Calculated properties

According to HSE06+BSE, orthorhombic ScAlN$_{2}$ in Pmc2$_{1}$, no. 26 has a n$_{BSE}$(589 nm) of 2.490.
At the OFR2 level, trigonal HfTi$_{3}$Ge$_{2}$C$_{6}$ in P3m1, no. 156 (remark: doubtful: it includes the strain energy of another functional's geometry) shows a formation energy from the elements of -0.07 eV/atom.